bare m-HfO2(001) surface, Cl atom (bonded to Hf, and to 2 Hf of the surface) of intact adsorbed HfCl4, coverage = 0.95/nm2 by PBEsol ΔSCF on r2SCAN+rVV10 geometries (remark: its lab check passed, but had no case like this; the surface is metastable, as it has a lower form; partly dissociated, with a bond stretched by over 18%; a bond of the surface opens) -> core-level Cl 2p3/2 binding energy (from the vacuum level of the adsorbate-free surface, calibrated to one measured line) 205.00 eV
α-cristobalite SiO2(101) with 4.9 single silanols per nm², O atom (in HORu; bonded to H and Ru; accepting an H bond from O) of the adsorbed product of the step O-Ru(C5H5)* + H2O + H2O → O-Ru(OH)* + CpH + H2O (earlier: RuCp2 binds at O-H and loses Cp as CpH), coverage 0.61 per nm² by r2SCAN+rVV10 (remark: the product may have lower forms) -> bond length O-H 0.96 Å, bond length O-Ru 1.95 Å, hydrogen-bond length from H to its acceptor (accepted from O) 1.74 Å, height above the adsorbate-free surface's top heavy atom 1.5 Å
beta-Ga2O3, nearest-neighbor H_i–C_O pair, O site with 3 Ga ligands, mean bond length 1.91 Å, net spin moment 1 μB when the charge is 0 and 0 μB when it is -1 by DD-r2SCAN (remark: one charge is never the lowest (negative U); such values missed their lab check) -> vertical emission energy if radiative (electron capture at charge 0) 1.04 eV, vertical photoionization energy (electron release from charge -1) 3.46 eV
cubic Sc2O3, Ag_i defect, chemical potentials referenced to the elemental phases by HSE (remark: a lower state may be missing; the guest may have taken a host atom's site; not checked against measurements) -> formation energy with Fermi level at valence band top (charge -1) 11.07 eV
bare anatase TiO2(101), surface Ti atom (bonded to 5 O, and to N of the adsorbate; 0.7 Å below the adsorbate-free surface's top heavy atom) beside intact adsorbed N2H4, coverage 0.86 per nm² by HSE06 ΔSCF on r2SCAN+rVV10 geometries (remark: its calibration, in a metal, may not carry over; less sure, as electrons probably drifted into a level that the hole pulls down; less sure for a transition metal in a compound) -> core-level Ti 2p3/2 binding energy (from the vacuum level of the adsorbate-free surface, calibrated to one measured line) 463.53 eV
[CeF(H2O)7]³⁺(aq) + F⁻(aq) ⇌ [CeF2(H2O)6]²⁺(aq) + H2O by ωB97M-V/SMD//B3LYP-D4 with 12 explicit outer waters (remark: this method missed its lab check; the method's mean absolute error on like measurements is 2.5 log units) -> log10 of the binding constant at 25 °C 8.5, standard Gibbs energy of reaction at 25 °C -48.8 kJ/mol
AlH2Cp adsorbed on Al/Cu-terminated η2-CuAl(001) (axes b < c < a) by r2SCAN+rVV10//rev-vdW-DF2 (remark: the same calculation in rev-vdW-DF2 missed its lab check on binding energies) -> harmonic free energy of adsorption at 10 Pa (200 °C) -1.03 eV, harmonic free energy of adsorption at 10 Pa (300 °C) -0.76 eV, harmonic free energy of adsorption at 10 Pa (400 °C) -0.49 eV
intermediate of the gas-phase ligand exchange MnCp2 + AlH3 → MnHCp + AlH2Cp, sextet, with both the old and the new bonds by PW6B95-D3(BJ)//ωB97X-D3(BJ) (remark: not checked against measurements; a ground state's spin is unsure) -> enthalpy at 298 K relative to the separated reactants -95.5 kJ/mol
Pd_5/GaAs(110) (clean surface), energetically best mounded or standing shape by r2SCAN+rVV10 (remark: an atom lies within the surface) -> shortest Pd-Pd distance within the cluster 2.69 Å, shortest distance to a surface As atom 2.33 Å, net Bader charge on the cluster -1.15 e, net Hirshfeld spin moment on the cluster 0.0 μB, adhesion energy against the free cluster frozen in this shape (positive if bound) 12.48 eV
In-Ga-Zn oxide (amorphous, 3:1:1 metal atomic ratio), In atom (bonded to 5 O at 2.11 to 2.26 Å), quenched sample no. 6, free of defects by r²SCAN (remark: such values missed their lab check, which had only other elements; a learned potential made the glass) -> quadrupole coupling C_Q of ¹¹⁵In 326 MHz, field-gradient asymmetry η 0.45
bixbyite In2O3, Br_O defect, charge +2, spin 1/2, about C1 symmetry, nucleus: In with 6 O at 2.11 to 2.27 Å, 2.27 Å from the atom with the most spin by r2SCAN on HSE06 geometries (remark: the isotropic part lacks core polarization) -> isotropic ¹¹⁵In hyperfine coupling a -64.4 MHz, axial ¹¹⁵In hyperfine coupling b (A∥ = a + 2b) -2.25 MHz
m-ZrO2, nearest-neighbor v_O–Al_Zr pair, charge +2, spin 1/2, on the O site with 3 Zr at a mean 2.09 Å, about C1 symmetry, nucleus: Zr with 7 O at 2.04 to 2.30 Å, 4.35 Å from the atom with the most spin by PBEsol on HSE06 geometries (remark: the isotropic part lacks core polarization) -> axial ⁹¹Zr hyperfine coupling b (A∥ = a + 2b) -2.85 MHz
wurtzite ZnO [P63mc], F on O's site next to a vacancy of Zn, net spin 2 μB at charge +1 and 1 μB at charge 0 by DD-r2SCAN + one-dimensional multiphonon theory with HSE06 coupling (remark: the carrier changes its orbital on the way; from an extrapolated curve; such values missed their lab check badly, and real capture can be far faster) -> direct multiphonon capture cross-section at 300 K (hole capture at charge 0) 1.2e-14 cm²
Rh [Fm-3m, cubic], (13 11 -1) surface plane, unreconstructed (110) vicinal by GGA-PBEsol (remark: not checked against measurements) -> work function 4.7 eV
Al(Me-amd)Cl2 adsorbed on Al/Ru-terminated RuAl(110), Me-amd: N,N'-dimethylacetamidinate by rev-vdW-DF2 -> shortest bond from adsorbate Al to surface Ru 2.54 Å, shortest bond from adsorbate Al to surface Al 3.00 Å, shortest bond from adsorbate N to surface Al 2.17 Å, shortest bond from adsorbate N to surface Ru 2.28 Å, shortest bond from adsorbate H to surface Ru 1.96 Å, shortest bond from adsorbate Cl to surface Ru 2.53 Å
the product complex of the gas-phase ligand exchange Ir(hfac)(CO)2 + SiH3N(CH3)2 → Ir(N(CH3)2)(CO)2 + SiH3OC(CF3)(CHC(CF3)(O)), singlet; hfac: hexafluoroacetylacetonate by ωB97M-V//ωB97X-D3(BJ) (remark: not checked against measurements) -> enthalpy at 298 K relative to the separated reactants -32.0 kJ/mol